Computed values

the reaction Co(tmeda)Cl2* → Co(tmeda)Cl* + Cl* on Co/Si-terminated CoSi(100) precovered with 14.1 Si per nm² (1.56 nm² cell, tmeda: tetramethylethylenediamine) was studied in harmonic transition-state theory on RPBE//rev-vdW-DF2 (remark: the surface itself rearranges; an adsorbed state may be short-lived; may be too fast, as any rise to the separated fragments isn't counted), where its log10 of the forward rate constant in s⁻¹ at 200 °C equals 13.0, its log10 of the forward rate constant in s⁻¹ at 300 °C equals 13.1 and its log10 of the forward rate constant in s⁻¹ at 400 °C equals 13.1.
Within DFT-r2SCAN, V-doped SiGe (F-43m, 3.7×10²⁰ cm⁻³, 1.56% of Ge sites substituted) (periodically doped ordered alloy, neutral impurities, r2SCAN cell parameters from before doping, excluding SOC) (remark: not checked against measurements) is found to have a V share of the CB edge of 6.9 % and a conduction band edge spin splitting (minority minus majority) of -0.035 eV.
The etch step (*N)2SiF2 + HCl(g) → (*N)SiClF2 + *NH (HCl breaking the Si-N back bond; once the site has reacted with 1 HF; the site also has a dative bond to *NH2) on β-Si3N4(0001) with 6.0 F and 6.0 NH per nm² (1.50 nm² cell) was studied in r2SCAN+rVV10, where its difference in outward supercell dipole between the transition state and the starting surface (TS minus surface) equals -0.10 e Å.
Within DFT-r2SCAN, a Zn atom (bonded to 4 O; 3.79 Å from the defect) at an O vacancy holding two H (charge +2; as one H on metal and a hydroxyl; the missing O was bonded to 2 In, 1 Ga and 1 Zn; nearest metals Zn at 2.0 Å, In at 2.2 Å, In at 2.3 Å, Ga at 2.5 Å and In at 3.4 Å) in amorphous 1:2:1 indium-gallium-zinc oxide (remark: not checked against measurements; a learned potential made the glass; without the cell's charged background, about 0.2 eV higher per unit of positive charge; with the core hole its sign may differ) is found to have a Zn 1s binding energy shift in the initial-state approximation, relative to the Zn mean in the pristine film of 0.90 eV and a defect-induced initial-state shift in the Zn 1s binding energy of the same atom of 0.29 eV.
The band of the Si-O stretch of O bonded to Hf and Si (mixed with the Hf-O stretch of O bonded to Hf and Si; O-C stretch of CH3 bonded to O; one mode per cell) at the reacting site before the step O-Hf(OMe)3* + H2O → O-Hf(OH)(OMe)2* + MeOH (earlier: Hf(OMe)4 monomer binds at O-H and loses OMe as MeOH) on hydroxylated α-cristobalite SiO2(101) (single silanols, 4.9 OH/nm²) (simulation cell of 1.6 nm²) was studied in r2SCAN+rVV10 (remark: not checked against measurements), where its IR intensity per cell with the field normal to the surface equals 390 km/mol.
Within LAK on r2SCAN geometries, an O atom (bonded to 3 Ga; to 1 In and 2 Ga without the defect; 1.74 Å from the defect) at interstitial H (charge -1; as a hydroxyl; nearest metals Ga at 2.4 Å, In at 2.7 Å, Ga at 2.8 Å, Ga at 3.1 Å and Ga at 3.2 Å) in amorphous InGaO_x (In/Ga = 1/2) (remark: such values missed their lab check; a learned potential made the glass; metals trap two of the electrons, and in HSE06 such forms are almost never as stable as charge +1; includes a lasting rearrangement of the glass) is found to have a ¹⁷O C_Q of 3.99 MHz.
Within r2SCAN+rVV10, the band of the O-H stretch of OH bonded to Al (one mode per cell) at the reacting site after the step O-H* + HfCl4 → O-HfCl3* + HCl on (10-10) surface of AlN with one OH group bonded to each outermost aluminum and one hydrogen atom to each outermost nitrogen (simulation cell of 0.9 nm²) (remark: the product may have lower forms) is found to have a mean bond length ⟨r⟩ of the stretching bonds of 0.961 angstrom and an axial component of the bond's Cartesian interatomic force constant of 50.4 eV/Å².
Within DFT-PBEsol, o-HfO2 (Pca2_1) anion-codoped with N (3.12% of the anion sites) and H (3.12% of the anion sites) (homogeneous switching, Pca2_1 → Pbcm → Pca2_1 with O crossing the cation planes, stress-free Hf32O60N2H2 cell) (remark: the same calculation in r2SCAN+rVV10 missed its lab check; real films switch at far lower fields) is found to have a theoretical intrinsic coercivity from the steepest slope of the polarization-reversal path, forward of 19.5 MV/cm and an intrinsic coercive field from max. dE/dP along the path, backward switching of 19.5 MV/cm.
Within rev-vdW-DF2 on r2SCAN+rVV10 geometries, the reaction P-O + CH3OH → P-OCH3 + H-O of one molecule with one P-O bond in BPSG with an atomic ratio B:P:Si = 3:2:14 (modeled as Si28B6P4O75) (for cleavage of one typical 1.59 Å bond between the P under attack (bound to 4 O) and the departing O (bound to 1 P and 1 Si, bond angle 129°)) (remark: not checked against measurements; the glass is a bond-switching model) is found to have an initial-state energy (molecule next to the bond) referenced to the free gas and the bare glass of 0.23 eV.
the reaction SiFI2* → SiI2* + F* on Mo/Si-terminated tetragonal MoSi2(110) was studied in rev-vdW-DF2, where its breaking F-Si bond distance at the TS equals 2.45 angstrom, its abs(ν_imag) at the TS, rigid slab equals 164 cm⁻¹, its net Bader charge on the adsorbate in the activated complex equals -0.76 e and its ZPE correction to the forward barrier equals -0.03 eV.
the aqueous cleavage of the Si-O bond of Si(OH)2F-OSi(OH)3 (a cluster model of SiO2) by water (2 further explicit waters, in pure water, associative path) was studied in ωB97M-V/C-PCM//B3LYP-D4 (remark: this method missed its lab check), where its Gibbs free energy barrier at 25 °C (largest rise from the reactants or any preceding minimum) equals 61.6 kJ mol⁻¹ and its log10 of the per-bond transition state theory rate in s⁻¹ at 25 °C in pure H2O equals 2.0.
Within DFT-r2SCAN, tungsten on the molybdenum site in MoC (space group P-6m2) is found to have a Bader charge on W of 1.51 e, a μ(W) of 0 μ_B, a V_rel of 0.2 Å^3, a d_min(W-C) of 2.19 angstrom and a d_min(W-Mo) of 2.82 angstrom.
Interstitial lithium complexed with yttrium on the hafnium site in monoclinic HfO2 (charge -1, spin 1/2, about C1 symmetry, nucleus: Y with 7 O at 2.16 to 2.33 Å, part of the defect, 3.51 Å from the atom with the most spin) was studied in DFT-HSE06 (remark: hardly checked against measurements for such a metal; this charge is never the stable one; the isotropic part lacks core polarization), where its ⁸⁹Y hyperfine A-tensor eigenvalue of smallest magnitude equals -0.05 MHz, its intermediate-magnitude principal value of the ⁸⁹Y hyperfine tensor equals 0.18 MHz and its largest-magnitude principal component of A(⁸⁹Y) equals 0.22 MHz.
Within r2SCAN+rVV10//rev-vdW-DF2, the decomposition of surface-bound SiH2I2 to surface-bound SiH2I and iodine adatom on Mo(111) (remark: the same calculation in rev-vdW-DF2 missed its lab check; it probably has a faster way to split; the saddle is mainly another motion than the bond's breaking; a reactant or product has no intact minimum; further bonds break past the saddle) is found to have a reaction barrier measured from the adsorbed reactant of 0.01 eV and a TS energy vs. gas-phase reactant of -1.36 eV.
Interstitial Mn in hexagonal La2O3 (space group P-3m1) (in the growth that favours it most, with chemical potentials relative to the elements of 0 eV for Mn) was studied in r2SCAN with HSE06 band edges (remark: a lower state may be missing; not checked against measurements), where its formation energy at the VBM for charge state -3 equals 18.81 eV, its formation energy at the VBM for charge state -4 equals 23.29 eV, its formation energy at the VBM for charge state -5 equals 28.29 eV and its formation energy with the Fermi level at midgap equals 1.73 eV.
the gas-phase dissociation P(NHMe)3 → P(NHMe)2 + NHMe was studied in PBE0-D3(BJ)//ωB97X-D3(BJ) (remark: not checked against measurements), where its bond dissociation energy D_0 equals 3.12 eV.